Task: estimate the SevenNet-0+D3(BJ) (machine-learned potential) result for a neutral P vacancy (next to 3 Al and 1 Ga) in GaAl5P6 [C222] (24-atom cell, from the pure elements).
Answer: defect formation energy 3.51 eV

Task: estimate the PBE result for the neutral Va<sub>Zn</sub> defect in spinel lithium zinc niobate (28-atom simulation cell, with respect to the elemental phases) (remark: doubtful: it includes the strain energy of another functional's geometry).
Answer: defect formation energy 6.33 eV

Q: What does PET-OMat-S (machine-learned potential) give for the neutral Al<sub>In</sub> defect in InAlPSb [Pmm2, No. 25] (32-atom simulation cell, with respect to the elemental phases)?
A: The defect formation energy is -0.39 eV.

Q: What does PBEsol give for a neutral Pb interstitial in Pb6SnSe7 [I4/mmm] (28-atom cell, from the pure elements) (remark: doubtful: it includes the strain energy of another functional's geometry)?
A: The defect formation energy is 1.46 eV.

Q: What does r2SCAN give for the neutral Va<sub>Hf</sub> defect in hafnium(IV) telluride (HfTe<sub>2</sub>) [P-3m1, No. 164] (supercell of 27 atoms, under hafnium-rich conditions) (remark: doubtful: it includes the strain energy of another functional's geometry)?
A: The defect formation energy is 4.39 eV.

Q: What does rev-vdW-DF2 give for the neutral Va<sub>Te</sub> defect (site 3 of 7) in GeBi<sub>3</sub>SbTe<sub>7</sub> [P3m1, No. 156] (36-atom simulation cell, with respect to the elemental phases)?
A: The defect formation energy is 1.55 eV.

Q: What does r2SCAN give for the neutral Si<sub>Sn</sub> defect (site 2 of 3) in SiSn [Imm2, No. 44] (supercell of 30 atoms, under silicon-rich conditions)?
A: The defect formation energy is 0.30 eV.

Q: What does r2SCAN give for the neutral P<sub>As</sub> defect in In<sub>2</sub>Ga<sub>2</sub>P<sub>3</sub>As [R3m, No. 160] (32-atom simulation cell, with respect to the elemental phases)?
A: The defect formation energy is -0.15 eV.

Task: estimate the PBE+D3(BJ) result for the neutral Va<sub>Na</sub> defect in NaAgTe [P4/nmm, No. 129] (24-atom simulation cell, with respect to the elemental phases) (remark: doubtful: it includes the strain energy of another functional's geometry).
Answer: defect formation energy 2.12 eV

Task: estimate the PBE result for the neutral Va<sub>Nb</sub> defect in HfNbN<sub>2</sub> [P3m1, No. 156] (36-atom simulation cell, with respect to the elemental phases).
Answer: defect formation energy 2.74 eV

Q: What does r2SCAN give for a neutral Ti vacancy in TiTaCN [R3m] (28-atom cell, from the pure elements)?
A: The defect formation energy is 3.75 eV.

Task: estimate the PBE result for a neutral S vacancy (site 1 of 5) in a sheet of In2Ga4SeS5 (36-atom cell, from the pure elements).
Answer: defect formation energy 2.99 eV